RuLaNaH₆ (space group F4̄3m) was studied in r²SCAN, where its volume equals 10.8 Å3/atom.
MnBr2 (space group I-42d) was studied in r2SCAN+U+rVV10, where its volume equals 30.8 Å3/atom.